| Crystal | System | Functional | Remark | Result |
|---|---|---|---|---|
| bare Ru(0001) surface | reaction [C11H19O2]* + Hf(NMe2)4 → NMe2* + [C11H19O2]Hf(NMe2)3* (Hf(NMe2)4 = tetrakis(dimethylamido)hafnium) at a full inhibitor layer of 2,2,6,6-tetramethyl-3,5-heptanedione (enol) (bound by Hthd → C11H19O2* + ½ H2; 1.9 per nm²), 1.57 nm² supercell | r²SCAN+rVV10 | not checked against measurements; from a constrained structure, not a true saddle | apparent barrier (transition state vs. separated reactants) 2.46 eV; activation barrier relative to the adsorbed state 3.14 eV |
| methylated amorphous SiO2 as a model for SiOCH, with 2.8 Si–CH3 nm⁻² and 1.4 OH nm⁻² | reaction O-H* + Ru(EtCp)2 → O-Ru(EtCp)* + EtCpH (Ru(EtCp)2 = bis(ethylcyclopentadienyl)ruthenium) at a full inhibitor layer of pivalic acid (bound by tBuCOOH + OH* → C5H9O2* + H2O; 0.7 per nm²), 1.45 nm² supercell | HSE06-D3(BJ)//r²SCAN+rVV10 | not checked against measurements; one patch of a glass that a learned potential made; the slab may have a lower form | apparent barrier (transition state vs. separated reactants) 1.92 eV; activation barrier relative to the adsorbed state 2.76 eV; ΔE_TS = E_TS(with inhibitor) − E_TS(without inhibitor), best site on each surface 0.67 eV; reaction energy before product desorption, relative to the separated reactants 1.14 eV; reaction energy to the fully separated products, referenced to the separated reactants 2.38 eV |
| amorphous Si3N4 with 4.3×10¹⁴ cm⁻² NH2 and 4.3×10¹⁴ cm⁻² NH | reaction N-H* + MoO2Br2 → N-MoOBr2(OH)*, 1.16 nm² supercell | ωB97M-V//r²SCAN+rVV10 | r2SCAN+rVV10 missed its lab check on barriers; a lower path may exist; its edge-sharing tetrahedra may be unusually reactive; one patch of a glass that a learned potential made; the slab has a lower form | apparent barrier (transition state vs. separated reactants) -0.63 eV |
| bare W(110) surface | reaction Ru(EtCp)2 → Ru(EtCp)* + EtCp* (Ru(EtCp)2 = bis(ethylcyclopentadienyl)ruthenium) at a full inhibitor layer of 3-hexyne (bound by hexyne → C6H9* + ½ H2; 3.4 per nm²), 1.48 nm² supercell | optB88-vdW//r²SCAN+rVV10 | not checked against measurements; from a constrained structure, not a true saddle; its electronic state is in doubt | apparent barrier (transition state vs. separated reactants) 8.14 eV; activation barrier relative to the adsorbed state 9.10 eV; ΔE_TS = E_TS(with inhibitor) − E_TS(without inhibitor), best site on each surface 10.90 eV |